formula	space group	functional	result
Rb₂GdScO₄ (rubidium gadolinium scandium oxide)	Pnnm	hybrid DFT (HSE06)	computed minimum direct band gap 4.98 eV; computed Eg^SOC 4.96 eV
Rb2Mg7Mo12O32	R-3m	hybrid DFT (HSE06)	computed minimum direct band gap 2.77 eV
Tl2TiO3	Pnma	hybrid DFT (HSE06)	computed minimum direct band gap 3.01 eV
Lu₃Cu₃Sb₄ (lutetium copper antimonide)	I4̄3d	hybrid DFT (HSE06)	computed minimum direct band gap 0.82 eV; computed Eg^SOC 0.59 eV